Simulation summary

Q: What does r²SCAN give for Al2SiTe (space group I-42d, #122) (temperature: 600, carriers: electrons, doping: 19)?
A: The P-wave modulus (AMSET input) is 102 GPa.

Task: estimate the strained cells' stresses (r2SCAN+rVV10) result for Y3AlS6 (space group Cmc21).
Answer: P-wave modulus (AMSET input) 117 GPa

Q: What does strained cells' stresses (r2SCAN) give for ZnGa2GeN4 (space group Pmn2_1, #31) (temperature: 600, bands: hse06, carriers: holes, doping: 19)?
A: The P-wave modulus (AMSET input) is 337 GPa.

Task: estimate the strained cells' stresses (r2SCAN) result for Cu2InAlO4 (space group P-3m1, #164).
Answer: P-wave modulus (AMSET input) 227 GPa

Q: What does strained cells' stresses (r2SCAN+rVV10) give for Sr2ZnS3 (space group Pnma, #62)?
A: The P-wave modulus (AMSET input) is 100 GPa.

Task: estimate the strained cells' stresses (r2SCAN) result for orthorhombic Sr2Ge (space group Pnma).
Answer: P-wave modulus (AMSET input) 54 GPa

Task: estimate the strained cells' stresses (r2SCAN+rVV10) result for BiCuTe2 (space group Pnma, #62) (temperature: 600, carriers: electrons, doping: 19).
Answer: P-wave modulus (AMSET input) 67 GPa

Q: What does strained cells' stresses (r2SCAN) give for Ba2YInSe5 (space group Cmc21)?
A: The P-wave modulus (AMSET input) is 66 GPa.

Task: estimate the strained cells' stresses (r2SCAN) result for K2AgP (space group Cmcm, #63).
Answer: P-wave modulus (AMSET input) 43 GPa

Q: What does strained cells' stresses (r2SCAN) give for orthorhombic distrontium silicide (space group Pnma, #62)?
A: The P-wave modulus (AMSET input) is 56 GPa.

Q: What does strained cells' stresses (r2SCAN+rVV10) give for BiSbTe3 (space group P2/m, #10)?
A: The P-wave modulus (AMSET input) is 55 GPa.

Q: What does strained cells' stresses (r2SCAN+rVV10) give for Zn4SeS3 (space group Pmm2, #25) (temperature: 600, bands: hse06, carriers: holes, doping: 19)?
A: The P-wave modulus (AMSET input) is 123 GPa.

Q: What does strained cells' stresses (r2SCAN) give for GaOF (space group Pmn2_1, #31)?
A: The P-wave modulus (AMSET input) is 228 GPa.

Task: estimate the strained cells' stresses (r2SCAN+rVV10) result for K5AgI4 (space group I4/mmm).
Answer: P-wave modulus (AMSET input) 22 GPa

Task: estimate the strained cells' stresses (r2SCAN) result for BaIn2Sb4 (space group Pnma, #62) (temperature: 600, bands: hse06, carriers: holes, doping: 19).
Answer: P-wave modulus (AMSET input) 61 GPa

Task: estimate the strained cells' stresses (r2SCAN) result for AgZn2InS4 (space group I-42m, #121).
Answer: P-wave modulus (AMSET input) 100 GPa

Task: estimate the strained cells' stresses (r2SCAN+rVV10) result for Bi2OS2 (space group P4/nmm, #129) (temperature: 900, bands: hse06, carriers: holes, doping: 19).
Answer: P-wave modulus (AMSET input) 113 GPa

Q: What does strained cells' stresses (r2SCAN) give for Zn2GeSiAs4 (space group I-4)?
A: The P-wave modulus (AMSET input) is 135 GPa.

Q: What does strained cells' stresses (r2SCAN) give for Li2BaSiTe4 (space group I-42m, #121)?
A: The P-wave modulus (AMSET input) is 48 GPa.

Task: estimate the strained cells' stresses (r2SCAN+rVV10) result for 2H-gallium phosphide.
Answer: P-wave modulus (AMSET input) 166 GPa

Q: What does strained cells' stresses (r2SCAN) give for Rb2Mg2S3 (space group C2/m, #12)?
A: The P-wave modulus (AMSET input) is 49 GPa.

Task: estimate the strained cells' stresses (r2SCAN+rVV10) result for Ag2CdSiTe4 (space group I-4) (temperature: 600, bands: hse06, carriers: electrons, doping: 19).
Answer: P-wave modulus (AMSET input) 66 GPa

Task: estimate the strained cells' stresses (r2SCAN) result for AgCuCdSiTe4 (space group I-4, #82).
Answer: P-wave modulus (AMSET input) 74 GPa

Q: What does strained cells' stresses (r2SCAN) give for melilite-type Sr2ZnGe2O7?
A: The P-wave modulus (AMSET input) is 138 GPa.